Computed values

1. ordered ScSe₀.₂₅S₀.₇₅ [#221], neutral V_{Se} center, 32-atom cell: PBEsol near-Fermi-level density of states (DOS, window half-width ≈ 0.4 eV) 0.572 states/eV per atom
2. SrCuGe [#129], Au_{Cu} center, 1 in 8: r2SCAN near-Fermi-level density of states (DOS, window half-width ≈ 0.4 eV) 0.487 states/eV per atom
3. Nb₂GaC MAX phase [#194], N_{C} center, 1 in 8: r2SCAN near-Fermi-level density of states (DOS, window half-width ≈ 0.4 eV) 0.393 states/eV per atom
4. SrAg₄ [#139], neutral V_{Ag} center (8-fold site), 25-atom cell: r2SCAN near-Fermi-level density of states (DOS, window half-width ≈ 0.4 eV) 0.330 states/eV per atom
5. La2AuCu4Sn3 [C222], Fe substituting for Cu (site 1 of 3), 1 in 12: r2SCAN near-Fermi-level density of states (DOS, window half-width ≈ 0.4 eV) 0.463 states/eV per atom, spin polarisation in the vicinity of the Fermi level -8.13 %, total spin magnetic moment of the cell 2.67 μB, largest atomic spin magnetic moment 2.795 μB
6. La₂Ni₂SbP [#187]: WC near-Fermi-level density of states (DOS, window half-width ≈ 0.4 eV) 0.633 states/eV per atom
7. NpFe₄Al₈ [#139], Si_{Al} center (14-fold site), 6.25% Si: PBEsol (remark: doubtful) near-Fermi-level density of states (DOS, window half-width ≈ 0.4 eV) 0.987 states/eV per atom, spin polarisation in the vicinity of the Fermi level 29.60 %, total spin magnetic moment of the cell 16.58 μB, largest atomic spin magnetic moment 3.142 μB
8. Nb₃Co₈Pt [#156]: SOGGA11 (remark: not the ground state) near-Fermi-level density of states (DOS, window half-width ≈ 0.4 eV) 1.359 states/eV per atom, spin polarisation in the vicinity of the Fermi level -4.15 %, largest atomic spin magnetic moment 0.432 μB
9. Ba2Pd4SnSb3 [P-4m2], neutral Sb vacancy (4-fold site), 30-atom cell: r2SCAN+SOC near-Fermi-level density of states (DOS, window half-width ≈ 0.4 eV) 0.541 states/eV per atom
10. Ni3PtS4 [Fmmm]: LDA near-Fermi-level density of states (DOS, window half-width ≈ 0.4 eV) 0.559 states/eV per atom
11. α-YC₂, La_{Y} center, 1 in 8: HSE12s near-Fermi-level density of states (DOS, window half-width ≈ 0.4 eV) 0.231 states/eV per atom
12. LaCoIn₅ [#123], neutral La_{In} center (12-fold site), 28-atom cell: r2SCAN near-Fermi-level density of states (DOS, window half-width ≈ 0.4 eV) 0.555 states/eV per atom
13. NbPd₂Al₃ [#123], vanadium at the Nb position, 1 in 4: r2SCAN near-Fermi-level density of states (DOS, window half-width ≈ 0.4 eV) 0.362 states/eV per atom
14. Ga7Al7O12F2 [R-3], far pair: HSE06 near-Fermi-level density of states (DOS, window half-width ≈ 0.4 eV) 0.084 states/eV per atom
15. Zr₄Cu₃AuAlGa₃ [#160]: r2SCAN+SOC near-Fermi-level density of states (DOS, window half-width ≈ 0.4 eV) 0.169 states/eV per atom, formation energy referenced to the P4̄3m phases of Zr₄Au₄AlGa₃ and Zr₄Cu₄AlGa₃ 10.76 meV atom⁻¹
16. LiRuO₃ [#62]: r2SCAN+D3(BJ)-ATM near-Fermi-level density of states (DOS, window half-width ≈ 0.4 eV) 0.637 states/eV per atom